Calculated properties

ZrAs$_2$Te (Pm); r2SCAN+rVV10; vacuum level difference between the two sides of the monolayer: 0.39 eV; layer thickness z$_{max}$ − z$_{min}$ from atomic coordinates: 3.65 Å; layer strain upon isolation from the bulk: 0.0 %; interlayer d-spacing of the bulk: 7.19 Å; shortest interatomic distance between layers: 4.02 Å
BaTlSBr (R3m); r2SCAN+rVV10; vacuum level difference between the two sides of the monolayer: 2.10 eV; layer thickness z$_{max}$ − z$_{min}$ from atomic coordinates: 5.17 Å; layer strain upon isolation from the bulk: -0.3 %; interlayer d-spacing of the bulk: 7.92 Å; shortest interatomic distance between layers: 3.68 Å
YInTeS (R3m); r2SCAN+rVV10; vacuum level difference between the two sides of the monolayer: 1.39 eV; layer thickness z$_{max}$ − z$_{min}$ from atomic coordinates: 5.14 Å; layer strain upon isolation from the bulk: -0.3 %; interlayer d-spacing of the bulk: 7.81 Å; shortest interatomic distance between layers: 3.52 Å
Bi$_3$SCl$_7$ (P3m1); r2SCAN+rVV10; vacuum level difference between the two sides of the monolayer: 0.07 eV; layer thickness z$_{max}$ − z$_{min}$ from atomic coordinates: 3.22 Å; layer strain upon isolation from the bulk: 0.0 %; interlayer d-spacing of the bulk: 5.98 Å; shortest interatomic distance between layers: 3.62 Å
In$_2$Zn$_2$S$_5$ (R3m); r2SCAN+rVV10; vacuum level difference between the two sides of the monolayer: 3.68 eV; layer thickness z$_{max}$ − z$_{min}$ from atomic coordinates: 12.62 Å; layer strain upon isolation from the bulk: -0.4 %; interlayer d-spacing of the bulk: 15.16 Å; shortest interatomic distance between layers: 3.32 Å
zinc indium sulfide (ZnIn$_2$S$_4$) (P6$_3$mc); r2SCAN+rVV10; vacuum level difference between the two sides of the monolayer: 2.68 eV; layer thickness z$_{max}$ − z$_{min}$ from atomic coordinates: 9.44 Å; layer strain upon isolation from the bulk: 0.0 %; interlayer d-spacing of the bulk: 12.23 Å; shortest interatomic distance between layers: 3.38 Å
Sb$_3$SI$_4$Cl$_3$ (P3m1); r2SCAN+rVV10; vacuum level difference between the two sides of the monolayer: 0.28 eV; layer thickness z$_{max}$ − z$_{min}$ from atomic coordinates: 3.84 Å; layer strain upon isolation from the bulk: -0.4 %; interlayer d-spacing of the bulk: 6.68 Å; shortest interatomic distance between layers: 3.92 Å
Bi(HSeO3)(SeO3) (Cmc21); r2SCAN+rVV10; vacuum level difference between the two sides of the monolayer: 0.46 eV; layer thickness z$_{max}$ − z$_{min}$ from atomic coordinates: 5.70 Å; interlayer d-spacing of the bulk: 8.59 Å; shortest interatomic distance between layers: 2.93 Å